Calculated properties

Formula & Space group & Case & Method & HSE06+SOC band gap of the bands used [eV] \\
\hline
cubic cadmium indium sulfide & - & - & r²SCAN's bands fitted to HSE06's (with spin-orbit coupling) & 2.29 \\
Ge1 In2 Mg1 N4 & No. 31 & temperature: 300, bands: hse06, carriers: holes, doping: 19 & r²SCAN's bands fitted to HSE06's (with spin-orbit coupling) & 2.22 \\
As1 B2 P1 & No. 122 & - & r²SCAN's bands fitted to HSE06's (with spin-orbit coupling) & 1.79 \\
copper cadmium chloride Cu$_2$CdCl$_4$ & No. 121 & temperature: 900, bands: hse06, carriers: electrons, doping: 19 & r²SCAN's bands fitted to HSE06's (with spin-orbit coupling) & 2.49 \\
Al1 Cd1 Sb1 Te1 & No. 160 & temperature: 600, bands: hse06, carriers: electrons, doping: 19 & r²SCAN's bands fitted to HSE06's (with spin-orbit coupling) & 1.52 \\
Ag2 Mg1 Si1 Te4 & No. 121 & - & r²SCAN's bands fitted to HSE06's (with spin-orbit coupling) & 1.19 \\
sodium indium sulfide Na$_5$InS$_4$ & No. 11 & - & r²SCAN's bands fitted to HSE06's (with spin-orbit coupling) & 3.06 \\
ordered Cd$_{0.2}$Zn$_{0.8}$Te & No. 156 & - & r²SCAN's bands fitted to HSE06's (with spin-orbit coupling) & 1.49 \\